Calculated properties

Compound, System, Theory, Remark, "log10 of the hop rate (s⁻¹) for the lowest-barrier H jump between metal atoms, charge state 0, 100 °C", "log10 of the hop rate (s⁻¹) for the lowest-barrier H jump between metal atoms, charge state 0, 250 °C", "log10 of the hop rate (s⁻¹) for the lowest-barrier H jump between metal atoms, charge state 0, 400 °C"
O vacancy occupied by two H in amorphous InGaZnO₄, mean over sites, HSE06 + transition-state theory with r²SCAN prefactors, a learned potential made the glass; not checked against measurements, 3.0, 5.9, 7.5